Computed values

r2SCAN+rVV10 run on GeAsSe in Pnna, at a temperature of 300 K finished: v_median of heat carriers along the axis of largest κ = 1.6 km/s, median phonon lifetime (heat-carrying modes, κ_max direction) = 25 ps
r2SCAN+U run on Fe2O5Te in P21/c finished: ΔE_hull = 1 meV per atom, crystallographic density Dx = 5.25 g/cc, ΔEf with SOC = -1.491 eV/atom
r2SCAN + SOC run on Zn2MgS3 in Imm2, valence-band holes finished: thermopower S with 1e+18 carriers/cm³ at 900 K = 770 μV K⁻¹, thermopower S with 1e+19 carriers/cm³ at 900 K = 572 μV K⁻¹, thermopower S with 1e+20 carriers/cm³ at 900 K = 375 μV K⁻¹, thermopower S with 1e+21 carriers/cm³ at 900 K = 186 μV K⁻¹
HSE06 + SOC run on CdHgSe2 in Cm, valence-band holes finished: max. power factor/τ (T = 300 K) = 6.5 ×10¹⁰ W/(m K² s), max. power factor/τ (T = 600 K) = 23 ×10¹⁰ W/(m K² s), max. power factor/τ (T = 900 K) = 43 ×10¹⁰ W/(m K² s)
r2SCAN+U run on Ca2HfVO6 in P21/c finished: phonon cutoff frequency = 803 1/cm, average phonon wavenumber = 336 1/cm, ΘD from the first moment of the phonon DOS = 644 K, max. phononic bandgap width = 98 1/cm, vibrational zero-point energy = 62.5 meV per atom, specific isochoric heat capacity cv at T = 298 K = 0.485 kJ/(kg K)
r2SCAN and HSE06 run on Sr2YCu2GaO7 in Ima2 finished: elastic stiffness constant C44 = 70.3 GPa, elastic stiffness constant C55 = 50.4 GPa, elastic stiffness constant C66 = 53.4 GPa
r2SCAN run on Cu5Ge in Cmmm (remark: without LO-TO splitting) finished: ω_max(Γ) = 232 1/cm
r2SCAN run on Ca2GeB2O7 in P-421m finished: strongest infrared line wavenumber = 647 1/cm, maximum IR mode intensity = 2197 km/mol, total infrared intensity = 9735 km/mol, max. polar LO freq. = 1308 1/cm
r2SCAN run on magnesium metavanadate in C2/m, at a temperature of 300 K finished: median free path ℓ of the phonons that carry heat = 4.2 nm, median phonon group velocity (heat-carrying modes) = 3.1 km/s, median lifetime of the phonons responsible for heat conduction = 1.5 ps
r2SCAN run on PdIn in Pm-3m finished: phonon cutoff frequency = 169 1/cm, average phonon wavenumber = 103 1/cm, ΘD from the first moment of the phonon DOS = 198 K, max. phononic bandgap width = 0 1/cm, vibrational zero-point energy = 19.2 meV per atom, specific isochoric heat capacity cv at T = 298 K = 0.220 kJ/(kg K)
r2SCAN+U run on SrMnB2O6 in R-3 finished: O c-axis RMS displacement at 298 K = 0.098 angstrom, u_rms,⊥c(O, 298 K) = 0.075 angstrom
r2SCAN+U run on PtMnGeO6 in P-31c, at a temperature of 600 K finished: κ_lat (a axis) = 7.0 W/(m·K), lattice contribution to the b-axis thermal conductivity = 7.0 W/(m·K), lattice thermal conductivity along the c axis = 5.5 W/(m·K)
r2SCAN run on Nb3CaO6 in Immm finished: average linear CTE at 1000 K = 8.1 ×10⁻⁶ K⁻¹, average linear CTE at 1300 K = 8.1 ×10⁻⁶ K⁻¹
r2SCAN run on Zn2Dy in Imma finished: ρ(300 K) = 33.0 μΩ·cm
r2SCAN run on Cs2LiLaB2O6 in Pbcm finished: mean on-site interatomic force constant (IFC) for Cs = 47 N/m, mean on-site interatomic force constant (IFC) for Li = 86 N/m, mean on-site interatomic force constant (IFC) for La = 194 N/m, mean on-site interatomic force constant (IFC) for B = 616 N/m, mean on-site interatomic force constant (IFC) for O = 282 N/m
r2SCAN run on SrZnO2 in I-42d (remark: has imaginary modes; without LO-TO splitting) finished: ω_max(Γ) = 552 1/cm